{"compound": "Sn6Cu4AuCo", "space_group": "C2/m", "method": "DFT-PBEsol", "remark": "without LO-TO splitting", "highest-frequency Γ mode without LO–TO splitting [cm^-1]": 256}
{"compound": "Ag5Pt3", "space_group": "Cmmm", "method": "DFT-PBEsol", "V/N [Å³ per atom]": 15.9}
{"compound": "Au3In", "space_group": "Pmmn", "system": "(001) surface, 15.4 Å film", "method": "DFT (r2SCAN)", "work function Φ [eV]": 4.66}
{"compound": "V7Nb7Ta7C12P2", "space_group": "P1", "system": "dopants on nearby sites", "method": "DFT (LDA)", "electronic DOS in a window of about ±0.4 eV centered on the Fermi energy [states/eV per atom]": 0.482}